Computed values

rhombohedral WSTe (R3m) | rev-vdW-DF2 | volume 21.5 Å³ per atom
hexagonal NaAlAsH (P6₃mc), +2% uniaxial strain parallel to [112̄0] | r2SCAN | mean transverse strain -0.514 %
rhombohedral MgCdZn₂O₄ (R3m) | r2SCAN (remark: doubtful) | lattice thermal conductivity along the c axis at 300 K 6.228 W/(m K)
triclinic RbSbCl₃F (P1) | SCAN0 | calculated smallest direct gap 5.334 eV
rhombohedral Sc₂PO (R3̄m) | HSE06 | density of states within about 0.2 eV of the Fermi level 0.293 states/eV per atom | mean Fermi velocity 6.476 10⁵ m/s | shear modulus (Hill average) 77.35 GPa | Young's modulus (Hill average) 194.0 GPa | elastic constant C11 216.3 GPa | elastic constant C12 91.19 GPa
tetragonal Mg₂Rh₄AlSi (P4/mmm) | WC | density of states within about 0.2 eV of the Fermi level 0.181 states/eV per atom
S (C2221), -1.5% biaxial strain in the (001) plane | DD-RSH-CAM | calculated band gap 3.38 eV; vs observed: unstrained S (Fddd): band gap = 2.6 eV (300 K)
orthorhombic TaPt (Pmma) | r2SCAN | bulk modulus 265 GPa